* formation of the O⁺ fragment ion from gaseous W(O)H2⁺ by neutral loss of WH2: ωB97M-V//ωB97X-D3(BJ) (remark: not checked against measurements) dissociation energy D_0 12.89 eV
* gas-phase reaction SiCl3OCH(CH2N(CH3)2)(CH3) → CH3CHCHN(CH3)CH3 + SiCl3OH: rev-vdW-DF2//PBE0-D3(BJ) (remark: not checked against measurements) ΔH_298K of reaction 40.6 kJ/mol